First-principles data

## TmRuZn [Imma]
r²SCAN results
remark: 4f moments left out
magnetic moment: 0.16 μ_B/atom

## Lu4AgHg3 [I4/mmm]
r²SCAN+rVV10 results
magnetic moment: 0.00 μ_B/atom

## Ba2In2O5 [Ima2]
r²SCANh results
magnetic moment: 0.00 μ_B/atom

## Er3Ni6Sn5 [Immm]
r²SCAN results
remark: 4f moments left out
magnetic moment: 0.00 μ_B/atom

## Cs4In2S5 [P-1]
r²SCAN+rVV10 results
magnetic moment: 0.00 μ_B/atom

## BaCdSbF [P4/nmm, tetragonal]
r²SCAN results
magnetic moment: 0.00 μ_B/atom

## CuCoBr4 [P2/m, monoclinic]
r²SCAN results
magnetic moment: 0.00 μ_B/atom

## Pb2MoO5 [C2/m]
r²SCAN results
magnetic moment: 0.00 μ_B/atom

## Fe2GeO5 [Pnnm, orthorhombic]
r²SCAN+U results
magnetic moment: 0.00 μ_B/atom

## YZrNi2 [Amm2]
r²SCAN results
magnetic moment: 0.00 μ_B/atom

## Sr2Rh12Bi7 [P-6, hexagonal]
r²SCAN results
magnetic moment: 0.00 μ_B/atom

## MnZrO3 [R3c, rhombohedral]
r²SCAN results
magnetic moment: 0.00 μ_B/atom

## Dy2Zr2O7 [Fd-3m, cubic]
HSE06 results
remark: 4f moments left out
magnetic moment: 0.00 μ_B/atom

## Nb3S2 [I4/mmm]
rev-vdW-DF2 results
magnetic moment: 0.00 μ_B/atom

## Hf3ZrN [Cm, monoclinic]
r²SCAN+rVV10 results
magnetic moment: 0.00 μ_B/atom

## Pt5Zn2Sn [I4/mmm]
r²SCAN results
magnetic moment: 0.00 μ_B/atom